Simulation summary

With r2SCAN, we obtain for Y2Pd3Ga5 in Ibam a nearest neighbours (Pd–Ga) of 2.47 Å and a nearest neighbours (Y–Ga) of 3.08 Å.
Calculations on CuNiSeS in R3m with r2SCAN yield a nearest neighbours (Ni–S) of 2.16 Å, a nearest neighbours (Cu–S) of 2.24 Å and a nearest neighbours (Ni–Se) of 2.32 Å.
With r2SCAN+rVV10, we obtain for Fr2Ag2TiS4 in P42/mcm a nearest neighbours (Ti–S) of 2.29 Å, a nearest neighbours (Ag–S) of 2.55 Å and a nearest neighbours (Fr–S) of 3.62 Å.
With r2SCAN+U, we obtain for CuMg2Co3O8 in R3m a nearest neighbours (Co–O) of 1.88 Å, a nearest neighbours (Cu–O) of 1.89 Å and a nearest neighbours (Mg–O) of 1.92 Å.
With r2SCAN, we obtain for NbWIr2 in P4/mmm a nearest neighbours (Nb–Ir) of 2.78 Å and a nearest neighbours (W–Ir) of 2.78 Å.
With r2SCAN, we obtain for La2ZnS4 in P21/m a nearest neighbours (Zn–S) of 2.29 Å and a nearest neighbours (La–S) of 2.83 Å.
With r2SCAN, we obtain for UNi5Si3 in Pnma a nearest neighbours (Ni–Si) of 2.24 Å and a nearest neighbours (U–Ni) of 2.88 Å.
Calculations on KPbCrF6 in P-31c with r2SCAN+U yield a nearest neighbours (Cr–F) of 1.92 Å, a nearest neighbours (Pb–F) of 2.48 Å and a nearest neighbours (K–F) of 2.57 Å.
Calculations on Fr2Hg3Te2 in C2/m with r2SCAN+rVV10 yield a nearest neighbours (Hg–Hg) of 2.74 Å, a nearest neighbours (Hg–Te) of 2.89 Å and a nearest neighbours (Fr–Hg) of 3.77 Å.
Calculations on La4Ru2Ag in P1 with r2SCAN yield a nearest neighbours (La–Ru) of 2.46 Å and a nearest neighbours (Ru–Ag) of 2.92 Å.
With r2SCAN+rVV10, we obtain for Ba2ZnPN in P21/m a nearest neighbours (Zn–N) of 1.92 Å, a nearest neighbours (Zn–P) of 2.40 Å and a nearest neighbours (Ba–N) of 2.63 Å.
Calculations on RbGdSiS4 in Pnma with r2SCAN+rVV10 yield a nearest neighbours (Si–S) of 2.10 Å, a nearest neighbours (Gd–S) of 2.78 Å and a nearest neighbours (Rb–S) of 3.25 Å.